Computed values

At the ωB97X-D3(BJ) level, gaseous NiCl2(NCMe)⁺ (doublet, cation of: (acetonitrile)dichloronickel) shows a min. Ni-Cl distance (centre to ligand) of 2.150 angstrom, a longest center-to-ligand Ni–Cl distance of 2.197 angstrom, a Ni–N distance of 1.930 angstrom, a θ_Cl-Ni-Cl of 73 degrees, a min ∠Cl-Ni-N of 117 degrees and a ∠(Cl–Ni–N)_max of 170 degrees.
At the transition-state theory on HSE06-D3(BJ)//r2SCAN+rVV10 level, the etch step (*N)2(*NH)SiF + HCl(g) + NH3(g) → (*N)2SiClF···*NH2 + NH3(g) (HCl adding across the Si-N back bond (to *NH), with NH3 as the proton's relay) on β-Si3N4(0001) with 6.0 × 10¹⁴ NH2/cm² and 6.0 × 10¹⁴ NH/cm² (simulation cell of 1.50 nm²) (remark: r2SCAN+rVV10 missed its lab check on barriers; a higher saddle may lie on the way; the saddle covers only a later part of the step) shows a log₁₀[k(25 °C)/s⁻¹] for crossing the barrier from the path's starting point of -29.6, a log₁₀[k(250 °C)/s⁻¹] for crossing the barrier from the path's starting point of -11.6 and a log₁₀[k(600 °C)/s⁻¹] for crossing the barrier from the path's starting point of -1.9.
At the r2SCAN+rVV10 level, the ligand transfer F* + SiCl2(CH3)2 → Cl* + SiFCl(CH3)2, which hands Cl to a top Zn atom (originally bonded to 5 F) on ZnF2(110) (surface area of 1.65 nm² per cell) shows a Bader charge of the reacting Zn at the TS of 1.46 e, a Bader charge of the reacting F at the TS of -0.84 e, a Bader charge of the reacting Si at the TS of 2.93 e and a Bader charge of the reacting Cl at the TS of -0.66 e.
According to transition-state theory on PBEsol, a single Cu adatom on Cu(100) with a 3:1 Cu:Ru mixed surface layer (remark: not checked against measurements; the added element's arrangement is assumed) has a hop frequency per pathway in the easiest direction at 25 °C of 97 s⁻¹, a hop frequency per pathway in the easiest direction at 100 °C of 13000 s⁻¹, a hop frequency per pathway in the easiest direction at 250 °C of 3.4e+06 s⁻¹ and a hop frequency per pathway in the easiest direction at 400 °C of 7.4e+07 s⁻¹.
According to PBEsol on HSE06 geometries, an O vacancy with added 2 H (charge +4; 2.0 Å into the amorphous In3GaZn2O8 from the interface; nearest its centre are H at 1.1 Å, O at 1.1 Å and H at 1.3 Å) in a stack of amorphous In3GaZn2O8 capped with amorphous Al2O3 (remark: atoms' shifts narrowly missed their lab check; one small model of the interface; includes a wider rearrangement of the stack; the passivant doesn't stay bonded at the defect) has a defect-induced initial-state ΔEB(O 1s) for one atom at a distance of 1.1 Å from the defect center of 1.58 eV, a defect-induced initial-state ΔEB(O 1s) for one atom at a distance of 1.8 Å from the defect center of 2.21 eV, a defect-induced initial-state ΔEB(Zn 2p) for one atom at a distance of 2.4 Å from the defect center of 0.98 eV, a defect-induced initial-state ΔEB(O 1s) for one atom at a distance of 2.6 Å from the defect center of 0.71 eV, a defect-induced initial-state ΔEB(In 3d) for one atom at a distance of 2.7 Å from the defect center of 1.72 eV and a defect-induced initial-state ΔEB(O 1s) for one atom at a distance of 2.7 Å from the defect center of 1.02 eV.
At the HSE06 on r2SCAN geometries level, SiGe (space group F-43m) doped with 8.7×10²⁰ cm⁻³ C occupying 3.7% of the Si sublattice (chemically ordered alloy, periodic neutral impurities, r2SCAN lattice of the undoped host, spin-orbit coupling neglected) (remark: not checked against measurements) shows an Ec(L) − E_CBM in the undoped host of 0.430 eV and a Δ(EL − Ec) of the L conduction valley on doping of -0.140 eV.
At the r²SCAN level, tetragonal (P42/nmc) ZrO2 with Se on 6.25% of the anion sites (supercell of Zr32O60Se4, σij = 0 for all components) (remark: not checked against measurements; the tetragonal cell is distorted, and is tetragonal only on average) shows a calculated energy band gap (counting any defect levels) of 2.47 eV.
According to r²SCAN, an O atom (neighbours In at 2.04 Å (which has 4 O), In at 2.06 Å (5 O), In at 2.24 Å (6 O); 3.23 Å from the defect) at an O vacancy (charge +1; the missing O was bonded to 3 In and 1 Zn; nearest metals Zn at 1.8 Å, In at 2.0 Å, In at 2.3 Å, In at 2.5 Å and Ga at 3.6 Å) in amorphous InGaZnO4 (remark: not checked against measurements; a learned potential made the glass; this form is never the stable one in HSE06) has an oxygen-17 isotropic hyperfine coupling (HFC) of -36.8 MHz, a ¹⁷O hyperfine tensor eigenvalue closest to zero of -25.1 MHz, an intermediate-magnitude ¹⁷O A-tensor principal component of -25.4 MHz and a largest-magnitude ¹⁷O A-tensor principal component of -60.0 MHz.
According to B2GP-PLYP-D3(BJ)//ωB97X-D3(BJ), the gas-phase dissociative electron attachment e⁻ + Mo(NtBu)F → MoF + NtBu⁻ (remark: not checked against measurements) has a 0 K thermochemical threshold energy of 4.89 eV.
At the r2SCAN with semicore states level, a Ga atom (bonded to 5 O at 1.86 to 2.05 Å) in In-Ga-Zn oxide (amorphous, 1:3:2 metal atomic ratio) (pristine, quenched model 2) (remark: such values missed their lab check; a learned potential made the glass) shows a ⁷¹Ga quadrupole coupling constant (C_Q) of 29.2 MHz.
According to r²SCAN, Ag on the C site in 3C-silicon carbide in F-43m (defect charge of +3) has an Ag self-force constant (same in all directions) of 13.3 eV/Å².
At the DD-r2SCAN level, an oxygen divacancy in monoclinic zirconia (ground-state structure at each charge state q) (remark: its two charges lie on unlike sites or axes; not checked against measurements) shows a (0/−) level relative to the valence band maximum of 5.14 eV, a ∂(ε(0/-1) − E_VBM)/∂P of 8 meV/GPa and a pressure coefficient of EC − ε(0/-1) of -6 meV/GPa.
At the harmonic transition-state theory on optB88-vdW//rev-vdW-DF2 level, the HfCl4 + H → HfCl3 + HCl reaction with all species adsorbed on Hf/N-terminated HfN(100) (remark: the same calculation in rev-vdW-DF2 missed its lab check on barriers; the program warned about an electronic state; freeing the products takes more than this barrier; probably too high; only an estimate, as no saddle converged; a reactant or product has no intact minimum) shows a log10 k_fwd (s⁻¹ per site, unit coverages) at 200 °C of -17.6, a log10 k_fwd (s⁻¹ per site, unit coverages) at 300 °C of -11.9 and a log10 k_fwd (s⁻¹ per site, unit coverages) at 400 °C of -7.9.
According to PBE0-D3(BJ)//ωB97X-D3(BJ), gas-phase InH2(AsH3) fragmenting into InH(AsH3) and atomic hydrogen (remark: not checked against measurements) has a ΔE_diss(0 K) of 1.52 eV.
At the rev-vdW-DF2 level, TaHCp2(NH) adsorbed on N-terminated ε-TaN(10-11) shows a shortest adsorbate-to-substrate Ta–N bond distance of 2.04 angstrom, a d_min(Ta_ads-Ta_surf) of 2.94 angstrom, a shortest adsorbate-to-substrate C–Ta bond distance of 2.16 angstrom, a shortest adsorbate-to-substrate N–Ta bond distance of 2.17 angstrom, a length of the longest C-C bond within the adsorbed species of 1.54 angstrom and a largest Ta-C bond length inside the adsorbate of 2.60 angstrom.
According to HSE06 on r2SCAN+rVV10 geometries, Ga-doped wurtzite Al0.75Sc0.25N with Ga on 16.7% of cation sites ((0001) film with εxx = εyy = +2% in the film plane, one Al28Sc12Ga8N48 SQS supercell, all dipoles reversed together via the layered hexagonal structure) (remark: not checked against measurements) has a ferroelectric switching energy barrier of 208.5 meV per formula unit.